When free carriers (electrons) in Cu1 Pd1 Rb1 Se5 in P2₁/m, no. 11 is calculated with HSE06 + spin-orbit coupling, the maximum power factor per unit relaxation time (PF/τ) at room temperature is 5.2 ×10¹⁰ W/(m K² s), the maximum power factor per unit relaxation time (PF/τ) at 600 K is 12 ×10¹⁰ W/(m K² s) and the maximum power factor per unit relaxation time (PF/τ) at 900 K is 20 ×10¹⁰ W/(m K² s).